B2 rhodium aluminide (#221), (110) slab, slab thickness = 10.6 Å
functional: PBE
density of states N(E) averaged over approximately EF ± 0.2 eV: 0.376 states/eV per atom

CuAl2-type Ta2Ni, (101) slab, slab thickness = 9.6 Å
functional: optB88-vdW
density of states N(E) averaged over approximately EF ± 0.2 eV: 1.100 states/eV per atom

ZrPtS2Te2 (#6), freestanding sheet, 2 layers thick
functional: rev-vdW-DF2
density of states N(E) averaged over approximately EF ± 0.2 eV: 0.268 states/eV per atom

Hf2InC MAX phase (P63/mmc)
functional: PBE
density of states N(E) averaged over approximately EF ± 0.2 eV: 0.247 states/eV per atom

RuPdSi4 (#166), (11-20) slab, slab thickness = 8.1 Å
functional: PBEsol
density of states N(E) averaged over approximately EF ± 0.2 eV: 0.420 states/eV per atom

MoFeAl (I4mm), (100) surface, 4.2 Å film
functional: PBE
remark: doubtful
density of states N(E) averaged over approximately EF ± 0.2 eV: 1.227 states/eV per atom

CoNiSi4 (#123)
functional: LDA
density of states N(E) averaged over approximately EF ± 0.2 eV: 0.184 states/eV per atom

breithauptite (nickel antimonide)
functional: LDA
density of states N(E) averaged over approximately EF ± 0.2 eV: 0.523 states/eV per atom
mean Fermi speed: 5.876 10⁵ m/s

ZrV2CN2 (P3m1), (11-20) surface, 9.1 Å film
functional: r2SCAN
density of states N(E) averaged over approximately EF ± 0.2 eV: 0.495 states/eV per atom

RuFe2Pd (#123), (110) slab, slab thickness = 4.2 Å
functional: PBEsol
remark: not the ground state
density of states N(E) averaged over approximately EF ± 0.2 eV: 1.527 states/eV per atom
spin polarization around the Fermi energy: 0.86 %
maximum site-projected spin moment: 3.048 Bohr magnetons

TaNbAsP (#44), (010) slab, slab thickness = 5.1 Å
functional: PBE
density of states N(E) averaged over approximately EF ± 0.2 eV: 0.994 states/eV per atom

TaAsBr (#160)
functional: r2SCAN
density of states N(E) averaged over approximately EF ± 0.2 eV: 0.937 states/eV per atom
mean Fermi speed: 2.109 10⁵ m/s